First-principles data

Task: estimate the r2SCAN+rVV10 result for the terbium indium zirconium sulfide TbInZrS$_{5}$ in Pnma, no. 62 (NM calculation).
Answer: density 5.50 g/cm³

Q: What does r2SCAN+rVV10 give for La3ScAs4 in C2/m?
A: The density is 5.83 g/cm³, the energy above competing phases is 63 meV/atom, the cohesive energy is 5.36 eV/atom and the states at Fermi level is 0.06 per eV per atom.

Q: What does DFT (r2SCAN) give for the barium molybdenum sulfide BaMoS$_{3}$ in Pnma, no. 62 (NM calculation)?
A: The density is 4.67 g/cm³, the cohesive energy is 4.67 eV/atom and the states at Fermi level is 0.845 per eV per atom.

Task: estimate the r2SCAN+rVV10 result for LaS$_{6}$SbTi in P2$_{1}$/c, no. 14.
Answer: density 3.92 g/cm³, energy above competing phases 85 meV/atom and cohesive energy 4.62 eV/atom

Q: What does DFT (r2SCAN) give for La2HfTcO7 in C2221?
A: The density is 7.03 g/cm³, the energy above competing phases is 201 meV/atom and the cohesive energy is 6.73 eV/atom.

Task: estimate the DFT (r2SCAN) result for tristrontium diarsenide in Cmcm, no. 63.
Answer: density 4.02 g/cm³ and cohesive energy 3.52 eV/atom

Q: What does r2SCAN+rVV10 give for Cu3ZnTe4 in I-42m?
A: The density is 6.28 g/cm³, the energy above competing phases is 49 meV/atom, the cohesive energy is 3.15 eV/atom and the states at Fermi level is 0.62 per eV per atom.

Q: What does DFT (r2SCAN) give for Be$_{4}$CMgN$_{2}$ in R$\bar{3}$m, no. 166?
A: The density is 2.86 g/cm³, the energy above competing phases is 13 meV/atom and the cohesive energy is 5.12 eV/atom.

Q: What does DFT (r2SCAN) give for AsFeOSr in P2$_{1}$/m, no. 11?
A: The density is 5.72 g/cm³, the energy above competing phases is 95 meV/atom, the cohesive energy is 4.50 eV/atom and the states at Fermi level is 0.23 per eV per atom.

Q: What does DFT (r2SCAN) give for Sr2Sc2O5 in Ima2?
A: The density is 4.28 g/cm³, the energy above competing phases is 32 meV/atom and the cohesive energy is 6.34 eV/atom.

Q: What does DFT (r2SCAN) give for the potassium nickel arsenide K$_{2}$NiAs$_{2}$ in Cmcm, no. 63?
A: The density is 3.62 g/cm³, the energy above competing phases is -26 meV/atom and the cohesive energy is 2.95 eV/atom.

Task: estimate the r2SCAN+rVV10 result for the rubidium calcium manganese phosphide Rb$_{2}$CaMn$_{4}$P$_{4}$ in I4/mmm, no. 139.
Answer: density 3.96 g/cm³, energy above competing phases 53 meV/atom and cohesive energy 3.66 eV/atom

Task: estimate the DFT (PBEsol) result for Ge$_{4}$Os$_{4}$Ru$_{4}$Ti$_{3}$V in P$\bar{4}$3m, no. 215.
Answer: density 12.54 g/cm³, energy above competing phases 46 meV/atom and states at Fermi level 0.18 per eV per atom

Q: What does r2SCAN+rVV10 give for F$_{2}$Ru$_{3}$Se$_{5}$ in Pca2$_{1}$, no. 29?
A: The density is 7.22 g/cm³, the energy above competing phases is 53 meV/atom, the cohesive energy is 4.38 eV/atom and the states at Fermi level is 0.12 per eV per atom.

Q: What does DFT (r2SCAN) give for MgBePN3 in Cc?
A: The density is 3.19 g/cm³, the energy above competing phases is 93 meV/atom and the cohesive energy is 4.93 eV/atom.

Task: estimate the r2SCAN+rVV10 result for the strontium copper scandium selenide SrCuScSe$_{3}$ in Cmcm, no. 63.
Answer: density 5.36 g/cm³, energy above competing phases -33 meV/atom and cohesive energy 4.77 eV/atom

Task: estimate the DFT (r2SCAN) result for Al$_{2}$BaO$_{6}$Te in P4mm, no. 99.
Answer: density 6.03 g/cm³, energy above competing phases 188 meV/atom and cohesive energy 5.37 eV/atom

Q: What does DFT (r2SCAN) give for the iron palladium antimonide Fe$_{3}$PdSb$_{4}$ in P6$_{3}$/mmc, no. 194?
A: The density is 8.28 g/cm³, the energy above competing phases is 104 meV/atom, the cohesive energy is 3.56 eV/atom and the states at Fermi level is 0.52 per eV per atom.

Q: What does DFT (r2SCAN) give for HoTi$_{3}$Sn intermetallic in Pmma, no. 51?
A: The density is 6.70 g/cm³, the energy above competing phases is 20 meV/atom and the states at Fermi level is 0.71 per eV per atom.

Q: What does r2SCAN+rVV10 give for Ni2ZnAs2 in R3m?
A: The density is 7.51 g/cm³, the energy above competing phases is 104 meV/atom, the cohesive energy is 3.71 eV/atom and the states at Fermi level is 0.53 per eV per atom.

Task: estimate the DFT (r2SCAN) result for BaLa$_{5}$Ir$_{3}$ intermetallic in Pnma, no. 62.
Answer: density 7.34 g/cm³, energy above competing phases 9 meV/atom, cohesive energy 5.42 eV/atom and states at Fermi level 0.69 per eV per atom

Task: estimate the r2SCAN+rVV10 result for the vanadium telluride V$_{2}$Te$_{3}$ in C2/m, no. 12.
Answer: density 6.59 g/cm³, energy above competing phases 22 meV/atom, cohesive energy 4.04 eV/atom and states at Fermi level 0.23 per eV per atom

Q: What does DFT (r2SCAN) give for NaLiO2 in Cmme?
A: The density is 2.43 g/cm³, the energy above competing phases is 122 meV/atom and the cohesive energy is 3.35 eV/atom.

Q: What does DFT (r2SCAN) give for the niobium germanide NbGe$_{3}$ in Cmcm, no. 63?
A: The density is 7.46 g/cm³, the energy above competing phases is 274 meV/atom, the cohesive energy is 4.49 eV/atom and the states at Fermi level is 0.47 per eV per atom.